Computed values

With HSE06, we obtain for Bi2 Pd5 (space group C2/m) (r2SCAN-optimized geometry with lattice parameters b < c < a) a mean Fermi velocity of 6.85 ×10⁵ m/s.